Calculated properties

[r2SCAN+rVV10] cesium lanthanum uranium selenide (Cs₂LaUSe₄) in P2/m: nearest-neighbour bond length d(U–Se) = 2.97 Å, nearest-neighbour bond length d(La–Se) = 3.02 Å, nearest-neighbour bond length d(Cs–Se) = 3.59 Å
[r2SCAN+U] cadmium manganese titanium oxide (CdMn₂TiO₆) in R3: nearest-neighbour bond length d(Mn–O) = 1.90 Å, nearest-neighbour bond length d(Ti–O) = 1.92 Å, nearest-neighbour bond length d(Cd–O) = 2.19 Å